* thermal ALD of TiSi2 on Si/Ti-terminated C54-TiSi2(131) (axes a < b < c) from TiF4, then SiH4, then H2, doses: 10 Pa for 2 s then 100 Pa for 10 s then 100 Pa for 10 s, with 5 s purges: a mean-field microkinetic model on optB88-vdW//rev-vdW-DF2 (worse than guessing on published processes) (remark: this model missed its lab check; some by-products' volatility is assumed; saturation is unsure, as dense layers rebuild the surface; near this end, the outcome rests on a by-product's vapour pressure, which is very unsure) lower bound of the atomic layer deposition temperature window, scanned over 50–400 °C 400 °C, ALD window upper limit (scan range 50–400 °C) 400 °C
* SH added to a Si dangling bond backed by two N and one O, near the interface between Si2N2O and the (001) face of Si, 3.4 angstroms inside the Si2N2O (amorphous) from interface 2: HISS (remark: one site in one model; shallow levels aren't counted; a lower structure may be missing; its depth differs with its charge) charge state of lowest formation energy over the whole Si band gap 0.00 e
* N2O* decomposition to N2* and O* on the (0001) face of ruthenium carrying 2.5 acetylacetonate groups per square nanometer, 1.59 nm² cell, acac: acetylacetonate: RPBE//rev-vdW-DF2 (remark: not checked against measurements) energy change of the surface reaction, each species adsorbed on its own -2.93 eV
* (101)-oriented alpha-cristobalite SiO2 with 4.9 Q3 Si-OH surface sites per nm², band of the Ru-C stretch of CH bonded to two C and Ru (one mode per cell) at the reacting site before the step O-Ru(C5H5)* + H2O + H2O → O-Ru(OH)* + CpH + H2O (earlier: RuCp2 binds at O-H and loses Cp as CpH), computational cell 1.6 nm² in area: r2SCAN+rVV10 (remark: less sure, as it couples to atoms that were held) relative weight of the specified vibration in the band 68 %
* ZnF2 (101) surface, reaction Zn* + F* + Hacac(g) → Zn(acac)* + HF(g) at a top Zn atom (originally bonded to 5 F), periodic surface cell, 1.32 nm² in area: ωB97M-V//r2SCAN+rVV10 (remark: not checked against measurements) reaction energy of ligand uptake -0.51 eV
* Br-terminated Ge(111) (one Br per surface Ge atom), etch step (*Ge)2GeBr2 → the surface without it + GeBr2(g) (GeBr2 leaving; once the site has reacted with 1 HBr), simulation box with 1.25 nm² in-plane area: RPBE//r2SCAN+rVV10 (remark: r2SCAN+rVV10 missed its lab check on desorption; includes the relief of any strain from the step before; includes the strain of a crowded layer) reaction energy for infinitely separated products -2.03 eV, energy required to desorb the volatile reaction product -0.24 eV
* hydroxylated monoclinic HfO2(001), with 7.6 bridging OH per nm², then modified (OH replaced by F: 0.9 per nm²), recoil ejection of Hf from the surface, kick along the outward normal to the Hf atom, which has 5 Hf-O and 1 Hf-F bonds to the surface and lies 1.75 Å below the highest atom, 1.06 nm² cell at 0 K, one trajectory after a recoil of 17.22 eV, the departing fragment being the kicked atoms with any ligands that hung on them, less any that have broken away: r2SCAN molecular dynamics (remark: may be off, as the trajectory didn't conserve energy well) m_sph of the departing fragment at t = 135.95 fs 0.00 μ_B, m_sph of the departing fragment at t = 174.29 fs 0.00 μ_B, m_sph of the departing fragment at t = 211.62 fs 0.00 μ_B, m_sph of the departing fragment at t = 248.35 fs 0.00 μ_B
* gas-phase oxidative addition Pt(CH3)2(cod) + SiH2Cl2 → Pt(SiH2Cl)(CH3)2(cod)Cl, cod: 1,5-cyclooctadiene: PW6B95-D3(BJ)//ωB97X-D3(BJ) (remark: the same calculation in ωB97M-V missed its lab check on transition metals' reaction enthalpies) ΔH_rxn at 298 K 17.7 kJ mol⁻¹
* sapphire (alumina), Ni-on-Al substitution (Ni_Al), charge 0, spin 1/2, about C1 symmetry, nucleus: O with 3 Al at 1.84 to 1.96 Å and 1 Ni at 2.01 Å, 2.01 Å from the atom with the most spin: PBEsol on HSE06 geometries isotropic hyperfine parameter a for ¹⁷O -42.5 MHz, axial component of the ¹⁷O hyperfine tensor, (A∥ − A_iso)/2 -15.3 MHz, quadrupolar coupling constant χ of oxygen-17 2.62 MHz, net spin within the atom's Voronoi cell 0.088 electrons
* AlSc (Pm-3m, no. 221), vacancy-assisted Ti migration, replacing aluminum, with an aluminum-site vacancy as its partner: optB86b-vdW on r2SCAN geometries (remark: not checked against measurements; the whole cell distorts, so it may depend on the cell's size; an upper bound; activation energies built on it missed their lab check) Em (3D) 2.66 eV, energy of the highest solute–vacancy exchange transition state above the lowest-energy solute–vacancy pair 1.62 eV
* molybdenite (molybdenum disulfide) (P63/mmc, no. 194), N-on-S substitution adjacent to a S vacancy (N_S–V_S), 2H polytype, at the measured lattice, charge -1, C3v symmetry, local vibrational mode: the 2nd highest of 2: RPBE (remark: may lie within the host's longitudinal optical band) harm. freq. 481 cm^-1
* bare Rh(111) surface, Ru atom (in C5H5Ru; bonded to 5 C, and to 3 Rh of the surface) of reacted RuCp2 (split into C5H5Ru (on Rh) and C5H5 (on Rh)), surface coverage 1.01 nm⁻²: PBEsol ΔSCF on r2SCAN+rVV10 geometries (remark: its lab check passed, but had no case like this; its calibration, in a metal, may not carry over; other products may be lower; less sure for a transition metal in a compound) Ru 3d5/2 core-level binding energy relative to EF (calibrated against one experimental peak) 279.70 eV
* monoclinic (P21/c) HfO2 with Ba on 3.12% of the cation sites and Mo on 3.12% of the cation sites, stress-free, one quasi-random Hf30BaMoO64 cell: r2SCAN+rVV10 (remark: not checked against measurements) isotropic aggregate bulk modulus, (KV + KR)/2 167 GPa, shear modulus (Voigt–Reuss–Hill average) 97 GPa
* AlN (aluminum nitride), Zn-on-Al substitution adjacent to a N vacancy (Zn_Al–V_N), μ_tot(q = -1) = 1 μB, μ_tot(q = -2) = 0 μB: HSE mass-weighted displacement ΔQ between charge states -1 and -2 1.69 amu^½ Å, largest atomic displacement between the -1 and -2 charge states 0.14 Å
* interstitial H in amorphous In-Sn-Zn oxide (In:Sn:Zn = 4:1:1): r²SCAN (remark: a learned potential made the glass; not checked against measurements) std. dev. over sites of the lowest single-hop barrier for the proton to move to another O, charge +1 0.22 eV
* gaseous PCl2(NHtBu), name: (tert-butylamino)dichlorophosphine: CCSD(T)//ωB97X-D3(BJ) (remark: not checked against measurements) ionization energy without geometry relaxation 9.47 eV, adiabatic electron affinity (anion is a weakly bound complex of fragments) 1.11 eV, VDE (fragmented anion, loosely held together) 3.91 eV
* WO3 (tungsten trioxide) (P21/c, no. 14), Pd at an interstitial site (Pd_i): r2SCAN with HSE06 band edges (remark: not converged with the cell's size; a lower state may be missing; a charge may not be stable; less sure for a partly filled d or f shell; the host's gap is unsure) E(+/0) - E_VBM 3.02 eV, E_CBM - E(+/0) 0.09 eV
* Pt (platinum) (Fm-3m, no. 225), Y_Pt at the (111) CTB: RPBE on r2SCAN geometries (remark: not checked against measurements) segregation energy at the site closest to the fault plane (negative = bound) -0.085 eV, minimum segregation energy among sites near the fault, negative if attractive -0.159 eV
* the aqueous cleavage of the Ta-O bond of TaO(OH)2-OTaO(OH)2 (a cluster model of Ta2O5) by HF2⁻, 2 further explicit waters, etchant at 1 mol/L, a path on which the metal first binds the new group: ωB97M-V/C-PCM//B3LYP-D4 (remark: this method missed its lab check; in ωB97M-V/SMD it lies below a neighboring minimum, so is no barrier from that side; includes the metal's uptake of water; the metal may hold too few waters; forms with a further bridge, which can be much lower, were left out) free energy of TS1 (Ta–F formation with H transfer) relative to the isolated reactants at 25 °C -87.0 kJ mol⁻¹
* La segregated at the Σ3 (111)[1-10] symmetric tilt grain boundary in fcc Cu, solute concentration at the boundary of 1 atom/0.66 nm²: GGA-PBEsol (remark: only its sign in r2SCAN was checked against measurements) Rice-Wang ΔW_sep per solute, most favorable free-surface site on either side of the fracture (< 0 embrittling) -3.21 eV
* β-silicon nitride, Mg-on-Si substitution adjacent to H at an interstitial site (Mg_Si–H_i), total spin moment of 1 μB in the 0 charge state and 0 μB in the -1 charge state, with a metastable structure in the -1 charge state: DD-r2SCAN (remark: such barriers missed their lab check, and real ones can be far lower) Marcus-theory energy barrier to hole capture, initial charge -1 0.07 eV
* amorphous oxide with a metal composition of In:Ga:Zn = 1:4:1, O atom (bonded to 3 Ga; 3.34 Å from the defect) at an O vacancy holding one H (charge +1; as H on metal; the missing O was bonded to 1 In, 1 Ga and 1 Zn; nearest metals Ga at 1.9 Å, In at 2.2 Å, Zn at 2.2 Å, Ga at 3.4 Å and Ga at 3.6 Å): r²SCAN (remark: such values missed their lab check; a learned potential made the glass) ¹⁷O NMR quadrupolar coupling parameter C_Q 4.37 MHz, asymmetry parameter of the nuclear quadrupole interaction 0.55
* the aqueous cleavage of the Si-Si bond of SiH(OSiH3)2-SiH3 (a cluster model of silicon's native oxide) by HF with H3O⁺, 3 further explicit waters, etchant at 1 mol/L, its parts already together, an alternative to the lowest path found, direct path with no adduct: r2SCAN-D4/SMD//B3LYP-D4 (remark: this method missed its lab check) Gibbs free energy barrier at 25 °C (largest rise from the reactants or any preceding minimum) 131.3 kJ mol⁻¹
* amorphous InGaO_x (In/Ga = 1/2), O atom (bonded to 3 Ga; to 1 In and 2 Ga without the defect; 2.58 Å from the defect) at an O vacancy (charge +2; the missing O was bonded to 1 In and 2 Ga; nearest metals Ga at 2.1 Å, Ga at 2.4 Å, Ga at 2.8 Å, In at 3.2 Å and Ga at 3.4 Å): LAK on r2SCAN geometries (remark: such values missed their lab check; a learned potential made the glass; includes a lasting rearrangement of the glass) ¹⁷O NMR quadrupolar coupling parameter C_Q 5.97 MHz